Relaxed structures from a DFT study of Si on Hf's site near the interface of HfO2 on Si(001)

They can include metastable forms and reference structures, such as a clean host or a free molecule. Learned potentials proposed many of the starting structures, and made any amorphous part.

A periodic cell (H4Hf38O90Si105, charge -1, net moment 1 μB), relaxed in r2SCAN:
237
Lattice="10.8885 0 0 0 10.8885 0 -0.3885 -0.5417 31.6355" pbc="T T T"
O 1.316 9.361 0.106
O 1.137 4.148 0.285
Si 7.495 8.489 0.447
O 6.449 9.74 0.374
Si 0.155 10.506 0.37
Si 2.369 3.096 0.587
Si 5.255 10.832 0.557
Si 5.802 5.024 0.718
Si 10.846 5.228 0.657
Si 2.371 8.26 0.719
Si 7.411 3.228 0.76
Si 1.189 1.34 1.702
Si 9.306 9.514 1.665
Si 6.467 1.451 1.923
Si 9.263 4.088 1.941
Si 3.937 4.173 1.94
Si 6.64 6.833 1.929
Si 1.105 6.791 1.986
Si 3.837 9.567 1.955
Si 7.976 0.031 3.103
Si 2.475 0.07 3.244
Si 10.681 2.649 3.159
Si 10.589 8.204 3.21
Si 5.168 2.763 3.349
Si 2.553 5.498 3.297
Si 8.011 5.524 3.325
Si 5.227 8.176 3.26
Si 1.159 4.057 4.548
Si 6.636 9.565 4.538
Si 9.31 1.344 4.557
Si 6.595 4.135 4.633
Si 1.099 9.564 4.569
Si 3.831 1.378 4.664
Si 3.872 6.855 4.664
Si 9.349 6.858 4.676
Si 5.26 0.008 5.934
Si 7.971 2.73 5.934
Si 10.726 5.445 5.944
Si 10.647 0.013 5.96
Si 2.485 2.747 5.991
Si 5.233 5.479 6.002
Si 2.478 8.215 5.957
Si 7.952 8.22 5.966
Si 1.126 1.373 7.321
Si 6.609 1.37 7.316
Si 9.343 4.092 7.29
Si 1.17 6.811 7.338
Si 6.607 6.851 7.328
Si 3.883 9.547 7.298
Si 3.869 4.101 7.35
Si 9.311 9.547 7.351
Si 2.522 0.018 8.64
Si 7.991 5.471 8.632
Si 7.953 0.016 8.704
Si 5.247 2.726 8.681
Si 10.68 2.743 8.675
Si 2.526 5.463 8.717
Si 5.226 8.185 8.673
Si 10.679 8.168 8.685
Si 3.86 1.358 10.032
Si 9.334 1.388 10.041
Si 6.638 4.122 9.992
Si 1.189 9.536 10.009
Si 1.153 4.082 10.062
Si 3.911 6.817 10.065
Si 9.332 6.791 10.051
Si 6.572 9.533 10.054
Si 10.734 0.025 11.348
Si 5.198 0.004 11.4
Si 2.52 2.711 11.41
Si 7.992 2.789 11.359
Si 5.287 5.433 11.388
Si 10.703 5.447 11.425
Si 7.922 8.124 11.376
Si 2.538 8.185 11.384
Si 6.558 1.465 12.639
Si 9.34 9.523 12.6
Si 3.927 4.059 12.735
Si 1.235 6.792 12.749
Si 1.174 1.351 12.806
Si 9.349 4.09 12.808
Si 6.607 6.758 12.821
Si 3.86 9.516 12.807
Si 7.974 0.082 13.793
Si 10.674 8.169 13.951
Si 5.252 2.721 14.137
Si 2.648 5.438 14.097
Si 5.201 8.11 14.147
Si 2.52 -0.001 14.199
Si -0.139 2.754 14.174
Si 7.981 5.398 14.208
Si 6.671 9.629 15.135
Si 9.222 1.345 15.301
Si 9.463 6.788 15.409
Si 1.1 9.438 15.424
Si 1.314 4.117 15.517
Si 3.952 1.324 15.571
Si 6.584 4.041 15.605
Si 3.919 6.739 15.654
Si 8.098 8.364 16.4
Si 10.308 -0.272 16.533
Si 1.972 7.639 16.648
Si 5.552 0.005 16.736
Si 0.336 5.887 16.702
Si 7.668 2.311 16.781
Si 2.914 2.988 16.891
Si 5.153 5.217 17.107
O 9.158 9.506 17.187
O 6.62 1.131 17.344
O 6.964 7.66 17.297
O 4.043 4.028 17.616
O 10.586 0.422 18.012
H 8.366 2.86 17.972
O 5.013 9.899 17.953
H 2.151 8.079 18.051
O -0.009 5.406 18.214
O 2.366 2.35 18.307
O 5.77 5.757 18.538
Hf 6.009 7.989 19.023
Hf 9.231 10.204 19.29
Hf 1.003 1.363 19.429
O 7.756 8.928 19.383
O 1.692 10.278 19.508
O 3.933 7.883 19.552
Hf 3.695 9.979 19.668
O 10.577 2.803 19.776
O 8.592 6.118 19.831
O 8.087 0.87 19.882
O 4.303 1.062 19.922
Hf 10.128 4.821 19.937
O 5.969 2.999 20.016
Hf 3.918 3.175 20.115
O 10.158 8.71 20.251
O 2.482 4.558 20.449
Hf 6.85 4.956 20.426
O 8.508 3.745 20.629
O 5.526 9.74 20.59
Hf 6.234 0.958 20.73
O 10.499 0.345 20.778
O 6.554 7.135 20.771
O 2.078 1.953 21.047
O 4.828 5.058 21.008
Hf 3.336 6.598 21.082
Hf 8.453 7.814 21.174
Hf 9.232 1.988 21.361
Hf 0.863 9.533 21.446
O 0.357 5.215 21.528
O 1.522 7.599 21.54
O 2.947 10.046 21.605
O 7.734 9.762 21.842
O 7.343 1.927 22.172
O 4.016 2.909 22.183
Hf 1.698 3.767 22.27
O 4.434 7.634 22.281
O 9.151 6.265 22.422
O 6.915 4.906 22.483
O 5.268 0.493 22.585
O -0.2 2.777 22.566
Hf 3.247 0.855 22.671
Hf 5.766 9.044 22.667
O 10.178 8.639 22.792
O 3.035 5.446 22.885
Hf 0.176 6.692 22.972
Hf 5.017 4.539 23.16
O 1.025 -0.34 23.268
O 7.448 7.889 23.298
O 9.216 0.752 23.45
O 2.071 2.198 23.664
Hf 8.653 9.708 23.712
Hf 7.862 5.931 24.042
Hf 0.245 1.418 24.078
Hf 6.841 1.463 24.089
O 0.904 4.978 24.056
O 1.646 7.69 24.298
O 6.724 10.328 24.268
O 3.318 -0.281 24.411
O 5.919 3.207 24.36
O 5.77 5.961 24.523
O 4.966 8.557 24.659
O 9.967 6.545 24.833
Hf 2.655 6.005 24.906
O 3.668 4.244 24.976
Hf 1.715 9.537 25.219
O 8.564 4.299 25.301
O 5.163 1.291 25.536
O 0.301 2.779 25.567
O 8.904 9.479 25.701
O 0.817 0.347 25.782
O 7.928 1.418 25.837
Hf 10.552 4.702 25.767
Hf 4.81 10.255 25.817
O 7.712 6.923 25.906
Hf 5.755 7.323 26.049
Hf 4.446 3 26.222
O 1.48 5.609 26.517
O 3.749 6.798 26.463
Hf 9.52 7.667 26.562
O 0.455 8.625 26.698
O 6.339 9.264 26.735
O 3.136 9.454 26.751
Hf 7.874 3.113 26.972
O 5.991 4.029 26.977
O 2.7 2.623 27.322
Hf 8.025 -0.448 27.405
Hf 0.544 1.711 27.374
O 9.836 3.264 27.427
O 10.007 5.881 27.526
O 9.936 0.363 27.814
O 4.597 0.262 27.932
Hf 2.417 6.569 28.072
O 6.218 6.926 28.208
O 9.1 8.791 28.215
O 7.317 1.396 28.252
O 1.569 0.156 28.559
O 3.805 5.186 28.58
Hf 0.045 9.654 28.692
O 7.859 4.261 28.79
Hf 3.238 9.864 28.781
Hf 5.94 4.904 28.917
Hf 10.26 4.545 29.045
O 1.794 8.37 28.96
O 4.907 2.843 29.062
O 0.686 2.896 29.066
O 6.802 9.809 29.131
Hf 2.675 3.51 29.152
O 1.348 5.271 29.196
Hf 5.694 1.043 29.334
Si 6.186 8.257 29.265
O 4.555 8.414 29.333
O 7.038 7.518 30.492
O 10.248 10.274 30.474
O 4.431 -0.05 30.675
O 2.77 2.414 30.811
O 5.384 4.963 30.799
H 7.274 2.278 30.944
O 9.816 5.156 30.877
H 2.69 7.029 31.238

A periodic cell (H4Hf38O90Si105), relaxed in r2SCAN:
237
Lattice="10.8885 0 0 0 10.8885 0 -0.3885 -0.5417 31.6355" pbc="T T T"
O 1.354 9.402 0.149
O 6.481 9.544 0.24
O 1.194 4.131 0.28
Si 0.158 10.506 0.397
Si 7.718 8.5 0.474
Si 5.305 10.649 0.476
Si 2.422 3.074 0.57
Si 5.872 5 0.643
Si -0.005 5.188 0.649
Si 7.461 3.181 0.682
Si 2.376 8.244 0.706
Si 1.235 1.33 1.69
Si 6.496 1.373 1.806
Si 9.378 9.544 1.78
Si 9.298 4.032 1.91
Si 4.002 4.165 1.894
Si 6.747 6.797 1.852
Si 3.889 9.492 1.944
Si 1.128 6.764 1.972
Si 7.995 0.043 3.116
Si 10.725 2.624 3.145
Si 2.529 0.032 3.207
Si 5.311 8.118 3.213
Si 10.647 8.169 3.24
Si 5.219 2.705 3.266
Si 2.604 5.476 3.26
Si 8.059 5.477 3.289
Si 1.203 4.04 4.518
Si 6.67 9.536 4.517
Si 9.348 1.34 4.552
Si 3.878 1.351 4.616
Si 6.633 4.082 4.578
Si 3.932 6.823 4.624
Si 1.161 9.539 4.56
Si 9.379 6.816 4.66
Si 5.292 -0.018 5.907
Si 10.686 -0.015 5.936
Si 8.006 2.716 5.921
Si 10.767 5.416 5.926
Si 2.54 8.185 5.933
Si 7.986 8.19 5.944
Si 2.527 2.719 5.951
Si 5.273 5.43 5.96
Si 6.641 1.346 7.289
Si 1.162 1.353 7.289
Si 3.902 4.07 7.319
Si 9.376 4.075 7.274
Si 1.211 6.789 7.308
Si 6.634 6.817 7.292
Si 3.92 9.528 7.279
Si 9.347 9.519 7.324
Si 2.55 -0.002 8.62
Si 8.017 5.451 8.616
Si 5.258 8.156 8.649
Si 7.985 -0.011 8.682
Si 5.276 2.7 8.661
Si 10.713 2.72 8.653
Si 2.558 5.434 8.693
Si 10.714 8.144 8.663
Si 3.885 1.338 10.014
Si 9.362 1.367 10.017
Si 1.18 4.06 10.043
Si 6.661 4.099 9.974
Si 3.935 6.795 10.041
Si 9.356 6.774 10.029
Si 1.214 9.519 9.987
Si 6.6 9.507 10.031
Si -0.131 0.006 11.339
Si 8.015 2.765 11.347
Si 5.221 -0.022 11.389
Si 2.542 2.691 11.402
Si 5.307 5.412 11.378
Si 10.719 5.424 11.412
Si 7.945 8.104 11.368
Si 2.56 8.168 11.368
Si 6.579 1.443 12.63
Si 9.356 9.51 12.592
Si 3.939 4.048 12.728
Si 1.24 6.787 12.729
Si 1.192 1.334 12.799
Si 9.361 4.071 12.798
Si 6.621 6.741 12.812
Si 3.876 9.498 12.798
Si 7.987 0.061 13.811
Si 10.687 8.161 13.965
Si 5.268 2.708 14.14
Si 2.649 5.43 14.096
Si 5.213 8.094 14.148
Si 2.535 -0.021 14.204
Si -0.13 2.735 14.172
Si 7.991 5.379 14.21
Si 6.679 9.606 15.149
Si 9.24 1.328 15.31
Si 9.465 6.774 15.413
Si 1.113 9.427 15.445
Si 1.314 4.104 15.509
Si 3.959 1.313 15.573
Si 6.593 4.031 15.616
Si 3.92 6.732 15.652
Si 8.097 8.342 16.43
Si 10.308 10.598 16.569
Si 0.334 5.869 16.714
Si 1.978 7.623 16.671
Si 5.553 -0.008 16.752
Si 7.681 2.3 16.795
Si 2.904 2.975 16.894
Si 5.142 5.208 17.118
O 9.157 9.486 17.199
O 6.633 1.117 17.336
O 6.944 7.63 17.292
O 4.027 4.021 17.593
O 10.558 0.416 18.036
H 8.378 2.844 17.986
O 5.008 9.892 17.96
H 2.154 8.045 18.078
O -0.022 5.397 18.217
O 2.321 2.343 18.284
O 5.733 5.755 18.55
Hf 5.988 7.982 19.028
Hf 9.194 10.218 19.326
O 7.728 8.928 19.363
Hf 0.982 1.38 19.451
O 1.68 10.292 19.517
O 3.923 7.902 19.573
Hf 3.684 10.002 19.697
O 10.547 2.813 19.773
O 8.568 6.122 19.828
O 8.05 0.899 19.887
O 4.29 1.085 19.906
O 5.952 3.023 20.023
Hf 10.102 4.83 19.951
Hf 3.905 3.197 20.175
O 10.137 8.719 20.26
O 2.471 4.583 20.466
Hf 6.828 4.96 20.465
O 5.517 9.775 20.612
Hf 6.205 0.984 20.744
O 8.487 3.761 20.657
O 10.473 0.36 20.784
O 6.531 7.136 20.771
O 2.066 1.982 21.054
O 4.812 5.07 21.056
Hf 3.34 6.624 21.127
Hf 8.43 7.816 21.176
Hf 9.205 2.001 21.381
O 0.339 5.257 21.52
Hf 0.852 9.552 21.452
O 1.524 7.623 21.564
O 2.938 10.072 21.622
O 7.759 9.783 21.801
O 7.299 1.954 22.187
O 4.013 2.912 22.219
Hf 1.666 3.81 22.285
O 4.431 7.682 22.304
O 9.13 6.291 22.43
O -0.229 2.826 22.55
O 6.892 4.9 22.52
O 5.225 0.511 22.621
Hf 3.193 0.88 22.711
Hf 5.757 9.1 22.682
O 10.194 8.665 22.805
O 3.018 5.459 22.925
Hf 0.169 6.719 22.979
O 1.011 -0.274 23.242
Hf 4.989 4.55 23.234
O 7.437 7.931 23.286
O 9.208 0.803 23.405
O 2.028 2.258 23.671
Hf 8.66 9.757 23.673
Hf 7.825 5.959 24.046
Hf 0.21 1.473 24.074
Hf 6.793 1.5 24.094
O 0.864 4.999 24.056
O 6.768 10.377 24.235
O 1.603 7.704 24.339
O 5.911 3.238 24.438
O 3.232 -0.192 24.476
O 5.735 6.045 24.505
O 4.934 8.665 24.661
O 9.931 6.575 24.833
Hf 2.633 6.006 24.966
O 3.663 4.252 25.058
Hf 1.603 9.561 25.235
O 8.541 4.365 25.33
O 0.225 2.808 25.575
O 5.167 1.328 25.692
O 8.889 9.518 25.667
O 0.702 0.383 25.773
O 7.96 1.473 25.811
Hf 10.559 4.739 25.789
O 7.653 6.967 25.906
Hf 4.65 10.312 25.905
Hf 5.716 7.445 26.021
Hf 4.425 3.049 26.394
O 3.801 6.791 26.448
O 1.468 5.635 26.545
Hf 9.486 7.659 26.501
O 0.281 8.744 26.699
O 2.969 9.421 26.737
O 6.318 9.383 26.699
Hf 7.834 3.242 27.009
O 5.988 4.198 27.004
Hf 7.945 -0.192 27.143
O 2.557 2.584 27.273
Hf 0.487 1.728 27.377
O 9.817 3.328 27.473
O 9.997 5.937 27.535
O 9.795 0.364 27.807
O 4.496 0.054 27.972
O 7.144 1.516 28.14
Hf 2.564 6.635 28.182
O 8.81 8.621 28.266
O 6.499 7.158 28.386
O 3.868 5.06 28.492
O 1.439 0.102 28.565
Hf -0.053 9.676 28.715
O 4.704 2.636 28.803
O 7.808 4.359 28.78
Hf 3.116 9.674 28.847
Hf 5.992 5.191 28.856
O 3.93 7.926 28.943
O 1.449 8.333 28.981
O 0.673 2.88 29.095
Hf 2.683 3.446 29.127
Hf 10.385 4.607 29.056
Si 7.372 8.382 29.117
O 6.924 9.96 29.145
Hf 5.605 0.943 29.276
O 1.439 5.259 29.253
O 7.78 7.699 30.549
O 10.138 10.213 30.523
O 4.373 -0.313 30.603
O 5.432 4.943 30.723
O 2.821 2.348 30.802
H 7.344 2.269 30.868
O 9.846 5.13 30.881
H 2.666 7.029 31.202

A periodic cell (H4Hf38O90Si105), relaxed in r2SCAN:
237
Lattice="10.8885 0 0 0 10.8885 0 -0.3885 -0.5417 31.6355" pbc="T T T"
O 1.279 9.426 0.141
O 1.087 4.172 0.261
O 6.118 9.576 0.293
Si 0.137 10.598 0.401
Si 2.365 3.19 0.633
Si 5.063 10.801 0.559
Si 10.789 5.245 0.662
Si 2.315 8.303 0.746
Si 7.332 3.343 0.77
Si 5.889 5.28 0.828
Si 9.122 9.6 1.456
Si 1.199 1.409 1.721
Si 6.352 1.497 1.821
Si 3.945 4.334 1.919
Si 6.913 7.062 1.91
Si 9.208 4.115 1.96
Si 1.028 6.823 1.969
Si 3.768 9.551 2.045
Si 7.873 0.073 3.007
Si 10.431 8.24 3.083
Si 10.646 2.683 3.152
Si 5.269 8.15 3.218
Si 2.407 0.09 3.275
Si 5.091 2.808 3.295
Si 7.907 5.516 3.348
Si 2.496 5.555 3.295
Si 9.241 1.352 4.494
Si 1.117 4.095 4.536
Si 0.978 9.562 4.507
Si 6.579 9.607 4.501
Si 3.787 1.416 4.643
Si 6.54 4.108 4.631
Si 3.851 6.9 4.629
Si 9.288 6.872 4.628
Si 5.222 0.044 5.91
Si 10.572 0.022 5.917
Si 7.921 2.717 5.915
Si 10.686 5.49 5.916
Si 2.414 8.239 5.9
Si 7.909 8.251 5.922
Si 2.441 2.777 5.972
Si 5.18 5.485 5.97
Si 9.299 4.11 7.242
Si 3.826 9.572 7.246
Si 1.075 1.382 7.273
Si 6.576 1.373 7.311
Si 3.831 4.117 7.334
Si 1.14 6.833 7.311
Si 6.566 6.867 7.278
Si 9.264 9.556 7.326
Si 2.479 0.038 8.608
Si 10.641 2.76 8.635
Si 7.95 5.486 8.596
Si 5.179 8.2 8.624
Si 7.918 0.017 8.697
Si 5.216 2.741 8.666
Si 2.491 5.479 8.698
Si 10.646 8.186 8.661
Si 3.829 1.366 10.006
Si 9.31 1.398 10.012
Si 1.122 4.085 10.032
Si 6.612 4.133 9.972
Si 3.887 6.828 10.036
Si 9.3 6.797 10.017
Si 1.163 9.547 9.984
Si 6.534 9.527 10.025
Si 10.714 0.037 11.334
Si 7.973 2.797 11.344
Si 5.172 0.005 11.381
Si 2.493 2.72 11.394
Si 5.263 5.444 11.375
Si 10.673 5.449 11.402
Si 7.892 8.125 11.358
Si 2.518 8.196 11.365
Si 6.546 1.459 12.621
Si 9.318 9.526 12.578
Si 3.904 4.065 12.722
Si 1.211 6.796 12.72
Si 1.158 1.356 12.796
Si 9.333 4.09 12.796
Si 6.589 6.758 12.812
Si 3.846 9.516 12.794
Si 7.963 0.082 13.804
Si 10.66 8.172 13.947
Si 5.241 2.72 14.13
Si 2.625 5.442 14.101
Si 5.188 8.112 14.148
Si 2.512 -0.001 14.194
Si -0.151 2.757 14.177
Si 7.97 5.397 14.206
Si 6.676 9.61 15.142
Si 9.226 1.34 15.312
Si 9.467 6.772 15.407
Si 1.105 9.428 15.419
Si 1.312 4.102 15.529
Si 3.955 1.307 15.57
Si 6.584 4.03 15.601
Si 3.913 6.738 15.657
Si 8.114 8.35 16.408
Si 10.322 -0.281 16.544
Si 0.342 5.877 16.719
Si 1.974 7.639 16.669
Si 5.562 -0.012 16.751
Si 7.668 2.304 16.796
Si 2.928 2.967 16.902
Si 5.156 5.203 17.108
O 9.169 9.497 17.196
O 6.985 7.642 17.306
O 6.625 1.12 17.353
O 4.054 4.01 17.616
O 10.618 0.398 18.025
H 8.357 2.86 17.99
O 5.038 9.875 17.971
H 2.146 8.081 18.074
O 0.01 5.406 18.235
O 2.413 2.315 18.327
O 5.778 5.736 18.539
Hf 6.021 7.956 19.021
Hf 9.264 10.183 19.3
Hf 1.035 1.343 19.445
O 7.769 8.915 19.404
O 1.729 10.256 19.538
O 3.96 7.857 19.579
Hf 3.735 9.959 19.689
O 10.621 2.79 19.789
O 8.619 6.09 19.841
O 8.123 0.852 19.895
O 4.362 1.024 19.95
O 6.012 2.967 20.03
Hf 10.168 4.802 19.959
Hf 3.961 3.127 20.114
O 10.172 8.695 20.277
Hf 6.879 4.908 20.432
O 2.527 4.518 20.458
O 5.547 9.7 20.628
O 8.55 3.722 20.653
O 6.565 7.08 20.747
O 10.534 0.324 20.782
Hf 6.286 0.893 20.773
O 4.861 5.024 21.029
O 2.112 1.914 21.065
Hf 3.393 6.588 21.125
Hf 8.446 7.773 21.139
Hf 9.27 1.962 21.379
O 0.41 5.214 21.533
O 1.578 7.593 21.546
Hf 0.923 9.532 21.456
O 3.013 10.012 21.631
O 7.705 9.822 21.866
O 7.375 1.896 22.208
O 4.068 2.844 22.175
Hf 1.732 3.747 22.256
O 9.213 6.274 22.41
O 4.486 7.625 22.356
O 6.954 4.863 22.494
O -0.154 2.771 22.565
O 5.329 0.421 22.663
Hf 3.275 0.808 22.727
Hf 5.79 9.063 22.73
O 10.275 8.662 22.813
O 3.058 5.414 22.895
Hf 0.237 6.702 22.975
Hf 5.026 4.473 23.138
O 7.489 7.882 23.225
O 1.164 -0.292 23.259
O 9.305 0.715 23.389
Hf 8.728 9.688 23.648
O 2.135 2.203 23.69
Hf 7.942 5.939 24.017
Hf 0.296 1.431 24.085
Hf 6.887 1.398 24.117
O 0.9 4.984 24.069
O 5.824 3.062 24.345
O 1.705 7.693 24.31
O 6.827 10.287 24.434
O 3.45 -0.295 24.513
O 5.85 5.839 24.507
O 9.999 6.587 24.845
O 5.149 8.537 24.818
Hf 2.611 5.952 24.948
O 3.713 4.257 24.979
O 8.553 4.357 25.323
Hf 1.763 9.534 25.274
O 0.352 2.828 25.543
O 9.041 9.558 25.631
O 5.358 1.18 25.728
O 0.871 0.374 25.78
O 8.158 1.472 25.771
Hf 10.564 4.75 25.804
O 7.741 7.053 25.831
Hf 5.749 7.076 26.007
Hf 4.851 10.179 25.994
Hf 4.491 2.932 26.163
O 3.721 6.797 26.441
O 1.476 5.606 26.588
Hf 9.542 7.723 26.591
O 0.482 8.642 26.699
O 3.125 9.498 26.81
Hf 7.908 3.161 27.007
O 5.98 3.927 26.967
Hf 8.311 -0.174 27.167
Hf 0.684 1.818 27.338
O 2.77 2.601 27.338
O 6.258 8.992 27.332
O 9.905 3.364 27.406
O 9.976 5.968 27.564
O 10.016 0.519 27.795
O 4.757 0.114 28.108
O 7.253 1.365 28.13
O 6.125 6.555 28.064
O 9.095 9.007 28.147
Hf 2.516 6.648 28.158
O 1.6 0.208 28.54
O 3.823 5.173 28.612
Si 5.954 8.049 28.703
Hf 0.082 9.721 28.734
O 7.857 4.175 28.792
Hf 3.224 9.935 28.926
O 0.738 2.948 29.046
Hf 5.893 4.697 29.034
O 4.357 8.178 29.022
O 1.734 8.44 29.022
Hf 10.343 4.614 29.069
O 4.916 2.848 29.224
Hf 2.706 3.531 29.201
O 1.389 5.346 29.242
Hf 5.813 1.052 29.524
O 7.012 8.158 29.905
O 7.088 -0.215 30.454
O 10.3 10.366 30.465
O 4.192 -0.137 30.644
O 2.756 2.455 30.848
H 7.184 2.491 30.921
O 5.434 5.13 30.861
O 9.785 5.174 30.859
Si 7.176 9.202 31.183
H 2.656 7.11 31.252

A periodic cell (H4Hf38O90Si105), relaxed in r2SCAN:
237
Lattice="10.8885 0 0 0 10.8885 0 -0.3885 -0.5417 31.6355" pbc="T T T"
O 1.478 9.453 0.142
O 1.196 4.169 0.26
Si 7.019 8.627 0.371
Si 0.305 10.582 0.412
O 8.599 8.988 0.546
Si 5.463 10.558 0.501
Si 2.428 3.117 0.561
Si 0.001 5.229 0.64
Si 5.839 4.994 0.736
Si 2.463 8.279 0.73
Si 7.463 3.196 0.753
Si 1.29 1.399 1.722
Si 6.543 1.335 1.845
Si 9.495 9.654 1.768
Si 9.309 4.087 1.929
Si 3.982 4.152 1.936
Si 6.604 6.862 1.937
Si 1.158 6.798 1.96
Si 3.952 9.539 1.991
Si 8.039 0.037 3.155
Si 2.557 0.07 3.228
Si 10.727 2.66 3.164
Si 10.664 8.189 3.235
Si 5.225 2.686 3.276
Si 2.592 5.487 3.282
Si 8.054 5.555 3.279
Si 5.243 8.132 3.344
Si 1.199 4.06 4.548
Si 9.362 1.365 4.58
Si 6.635 4.115 4.559
Si 6.685 9.543 4.559
Si 1.168 9.568 4.563
Si 3.893 1.366 4.659
Si 3.875 6.823 4.701
Si 9.395 6.845 4.672
Si 5.303 -0.007 5.94
Si 8 2.746 5.924
Si 10.759 5.434 5.949
Si 10.697 0.004 5.953
Si 2.532 2.738 5.974
Si 5.271 5.434 5.976
Si 2.503 8.209 5.977
Si 8.002 8.201 5.974
Si 1.169 1.368 7.308
Si 6.643 1.371 7.306
Si 3.904 4.084 7.343
Si 9.369 4.089 7.29
Si 1.188 6.808 7.343
Si 6.637 6.824 7.305
Si 3.919 9.539 7.3
Si 9.353 9.541 7.345
Si 2.552 0.011 8.639
Si 8.013 5.46 8.634
Si 7.986 0.01 8.695
Si 5.273 2.712 8.683
Si 10.71 2.732 8.664
Si 2.555 5.452 8.708
Si 5.257 8.163 8.661
Si 10.701 8.162 8.695
Si 3.882 1.349 10.032
Si 9.362 1.38 10.031
Si 6.658 4.111 9.991
Si 9.345 6.785 10.049
Si 1.213 9.532 10.005
Si 6.598 9.52 10.037
Si 1.176 4.073 10.052
Si 3.934 6.807 10.056
Si -0.134 0.017 11.352
Si 5.218 -0.015 11.398
Si 2.535 2.703 11.413
Si 8.013 2.776 11.359
Si 5.302 5.423 11.391
Si 10.715 5.434 11.422
Si 7.934 8.116 11.382
Si 2.557 8.178 11.381
Si 6.575 1.451 12.635
Si 9.351 9.518 12.599
Si 3.933 4.059 12.737
Si 1.236 6.794 12.738
Si 1.186 1.345 12.809
Si 9.358 4.08 12.808
Si 6.613 6.751 12.824
Si 3.873 9.506 12.807
Si 7.981 0.07 13.814
Si 10.679 8.165 13.97
Si 5.261 2.714 14.141
Si 2.643 5.438 14.106
Si 2.529 -0.013 14.207
Si -0.136 2.743 14.182
Si 7.986 5.386 14.216
Si 5.204 8.101 14.159
Si 6.674 9.614 15.148
Si 9.23 1.337 15.314
Si 9.459 6.777 15.42
Si 1.108 9.432 15.444
Si 1.308 4.109 15.518
Si 3.954 1.32 15.572
Si 6.587 4.033 15.615
Si 3.912 6.74 15.661
Si 8.088 8.346 16.427
Si 10.301 10.601 16.56
Si 5.545 -0.002 16.747
Si 0.328 5.873 16.721
Si 1.967 7.63 16.674
Si 7.671 2.304 16.801
Si 2.9 2.976 16.896
Si 5.14 5.209 17.113
O 9.152 9.489 17.191
O 6.621 1.122 17.34
O 6.931 7.64 17.287
O 4.027 4.021 17.598
O 4.99 9.895 17.946
O 10.551 0.419 18.026
H 8.365 2.852 17.993
H 2.128 8.058 18.081
O -0.016 5.396 18.225
O 2.337 2.339 18.296
O 5.744 5.75 18.539
Hf 5.982 7.98 19.03
Hf 9.195 10.206 19.312
Hf 0.976 1.364 19.441
O 7.731 8.917 19.361
O 3.909 7.882 19.54
O 1.666 10.276 19.498
Hf 3.667 9.978 19.676
O 10.546 2.8 19.767
O 8.566 6.106 19.815
O 8.053 0.88 19.878
O 4.276 1.059 19.909
O 5.946 2.996 20.006
Hf 10.102 4.814 19.951
Hf 3.895 3.174 20.128
O 10.136 8.704 20.243
O 2.457 4.554 20.437
Hf 6.828 4.946 20.433
O 8.483 3.74 20.639
O 5.507 9.736 20.581
Hf 6.202 0.96 20.732
O 10.468 0.344 20.781
O 6.533 7.126 20.766
O 2.049 1.951 21.049
O 4.802 5.051 21.005
Hf 3.304 6.595 21.079
Hf 8.435 7.803 21.169
Hf 9.197 1.983 21.372
Hf 0.833 9.529 21.444
O 0.341 5.218 21.526
O 1.499 7.598 21.529
O 2.915 10.043 21.603
O 7.745 9.758 21.807
O 7.303 1.923 22.174
O 3.986 2.904 22.179
Hf 1.673 3.773 22.273
O 4.414 7.63 22.262
O 9.132 6.253 22.408
O 6.891 4.885 22.482
O 5.227 0.48 22.579
O -0.231 2.79 22.555
Hf 3.209 0.854 22.674
Hf 5.748 9.039 22.651
O 10.161 8.63 22.782
O 2.999 5.45 22.875
Hf 0.157 6.692 22.971
Hf 4.983 4.539 23.155
O 0.971 -0.325 23.257
O 7.431 7.885 23.271
O 9.18 0.771 23.443
O 2.04 2.209 23.665
Hf 8.638 9.714 23.692
Hf 7.85 5.923 24.031
Hf 0.208 1.443 24.076
Hf 6.817 1.446 24.098
O 0.875 4.982 24.061
O 6.724 10.319 24.223
O 1.609 7.696 24.287
O 3.245 -0.259 24.414
O 5.854 3.18 24.352
O 5.751 5.958 24.492
O 4.919 8.584 24.62
O 9.938 6.552 24.829
Hf 2.616 6.014 24.913
O 3.644 4.264 24.964
Hf 1.619 9.547 25.207
O 8.537 4.303 25.317
O 5.159 1.254 25.549
O 0.263 2.803 25.564
O 8.851 9.49 25.687
O 0.738 0.369 25.777
Hf 10.534 4.728 25.78
Hf 4.702 10.244 25.818
O 7.901 1.41 25.85
O 7.685 6.939 25.867
Hf 5.725 7.325 25.991
Hf 4.431 2.991 26.183
O 3.736 6.817 26.43
O 1.466 5.655 26.539
Hf 9.472 7.675 26.562
O 0.372 8.663 26.673
O 6.265 9.263 26.705
O 3.018 9.479 26.736
Hf 7.857 3.113 26.989
O 5.968 3.996 26.969
O 2.689 2.636 27.299
Hf 7.955 -0.446 27.364
Hf 0.48 1.726 27.37
O 9.823 3.292 27.445
O 9.975 5.905 27.53
O 9.852 0.391 27.822
O 4.49 0.268 27.937
Hf 2.475 6.636 28.095
O 6.195 6.885 28.116
O 9.016 8.814 28.211
O 7.243 1.355 28.259
O 1.472 0.184 28.542
O 3.813 5.187 28.568
Hf -0.054 9.673 28.705
O 7.821 4.241 28.789
Hf 3.107 9.901 28.772
Hf 5.912 4.867 28.916
Hf 10.31 4.579 29.044
O 4.298 8.261 28.993
O 1.66 8.403 28.958
O 4.886 2.821 29.067
O 0.694 2.917 29.059
Hf 2.685 3.512 29.124
Si 5.944 8.223 29.093
O 6.626 9.745 29.091
O 1.373 5.307 29.189
Hf 5.628 0.991 29.333
O 6.412 7.528 30.497
O 10.285 10.276 30.535
O 4.47 -0.279 30.657
O 2.796 2.369 30.779
O 5.382 4.88 30.811
H 7.329 2.316 30.927
O 9.834 5.152 30.874
H 2.767 7.056 31.231
